N_O with added F near the a-HfO2/a-In2O3 interface, 0.6 Å from interface 1 on the amorphous In2O3 side / HISS (remark: one site in one model; one charge is only metastable; the glass itself may hold the carrier; its depth differs with its charge; the same calculation in HSE06 missed its lab check) / transition level above valence band of amorphous In2O3 (-1/-2): 3.07 eV